{"compound": "a-Al2O3 (7.2 OH/nm²)", "system": "surface O atom (bonded to H and Al, and to Si of the adsorbate; 0.2 Å below the adsorbate-free surface's top heavy atom) beside intact adsorbed SiF4, surface coverage 0.90 nm⁻²", "method": "HSE06 ΔSCF on r²SCAN+rVV10 geometries", "remark": "its lab check passed, but had no case like this; one small patch, and a learned potential made the glass; the surface is metastable, as it has a lower form; a bond of the surface opens", "core-level O 1s binding energy (from the vacuum level of the adsorbate-free surface, calibrated to one measured line) [eV]": 539.43, "core-level O 1s binding-energy shift (relative to the substrate's own line) [eV]": 3.44}
{"compound": "N atom transfer from adsorbed CCN to the Si-terminated (112) surface of tetragonal MoSi2, leaving C2*", "method": "RPBE//rev-vdW-DF2", "remark": "not checked against measurements; the surface itself rearranges", "reaction energy (each species adsorbed separately) [eV]": 0.61}
{"compound": "Si-terminated IrSi(011) bearing a PF3 adlayer (axes b < a < c)", "system": "1.57 nm² surface supercell", "method": "r²SCAN+rVV10//rev-vdW-DF2", "remark": "not checked against measurements", "mean adsorption energy per adsorbate (negative if bound) (0.6 per nm²) [eV]": -1.70, "mean adsorption energy per adsorbate (negative if bound) (1.3 per nm²) [eV]": -1.69, "mean adsorption energy per adsorbate (negative if bound) (1.9 per nm²) [eV]": -1.68, "mean adsorption energy per adsorbate (negative if bound) (2.5 per nm²) [eV]": -1.69, "mean adsorption energy per adsorbate (negative if bound) (3.2 per nm²) [eV]": -1.61, "mean adsorption energy per adsorbate (negative if bound) (3.8 per nm²) [eV]": -1.57}
{"compound": "atomic O adsorbed on fluorinated rutile SnO2(110), with 4.7 terminal F and 4.7 bridging F per nm²", "system": "coverage of 0.78 nm⁻²", "method": "rev-vdW-DF2//r²SCAN+rVV10", "remark": "not checked against measurements; depends on the slab's thickness", "adsorption energy (negative if bound) [eV]": -0.88, "adsorption energy (against half a free O2 molecule) [eV]": 2.20}
{"compound": "the gas-phase dissociative ionization e⁻ + OsOF2 → OsOF + F⁺ + 2 e⁻", "method": "B2GP-PLYP-D3(BJ)//ωB97X-D3(BJ)", "remark": "not checked against measurements", "thermochemical threshold energy at 0 K [eV]": 22.14}
{"compound": "3C-SiC (F-43m) at a substitutional Te doping level of 4.5×10²⁰/cm³ (0.926% of C sites)", "system": "neutral dopants in a periodic supercell, undoped r2SCAN lattice parameters, without SOC", "method": "LAK on r²SCAN geometries", "remark": "not checked against measurements", "Fermi level above the conduction band edge (undoped host with as many electrons in rigid bands) [eV]": 0.455, "density of states at the Fermi level (undoped host with as many electrons in rigid bands) [per eV per cm³]": 3.2e+21}
{"compound": "(101)-oriented α-cristobalite SiO2 with 4.9 single surface silanol groups per square nanometer", "system": "etch step (*O)2GeF2 + HCl(g) → (*O)GeClF2 + *OH (HCl breaking the Ge-O back bond; once the site has reacted with 1 HF; Ge in place of the reacting Si atom), 1.63 nm² supercell", "method": "HSE06-D3(BJ)//r²SCAN+rVV10", "calculated gap of the thin slab with its surface states (before the step) [eV]": 7.48, "highest occupied level of the slab (before the step, relative to vacuum) [eV]": -9.28, "lowest unoccupied level of the slab (before the step, relative to vacuum) [eV]": -1.80, "calculated gap of the thin slab with its surface states (with the products adsorbed) [eV]": 6.67}
{"compound": "wurtzite GaN", "space_group": "P63mc", "system": "Nb on Ga's site, net spin 0 μB at charge +2 and 1 μB at charge +1", "method": "DD-r²SCAN", "remark": "such values missed their lab check", "emission width at 0 K (hole capture at charge +1) [eV]": 0.47}